First-principles data

crystal	space group	functional	formation energy [eV atom⁻¹]
barium hexaferrite (BaFe12O19)	P6_3/mmc	HSEsol	-1.9
half-Heusler YNiSb	-	revPBE	-0.9